Calculated properties

1. Ag2Mg3Sr4 [C2/m, No. 12]: DFT-r2SCAN shear modulus of elasticity 9.5 GPa, tensile modulus 24.9 GPa, Poisson's ratio ν 0.31, crystal density 3.51 g/cm^3, B 21.3 GPa, A_U 2.1